Compound & Space group & System & Method & Result \\
\hline
NbRh$_2$Al$_3$ & P4/mmm, no. 123 & (110) facet, 4.2 Å thick & HSE06 & density of states within about 0.2 eV of the Fermi level 0.372 states/eV per atom \\
Au$_4$CuGa$_2$ & Pbam, no. 55 & neutral point defect $\mathrm{V_{Au}}$ (13-fold site), 28-atom host supercell & vdW-DF3-opt2 & density of states within about 0.4 eV of the Fermi level 0.319 states/eV per atom \\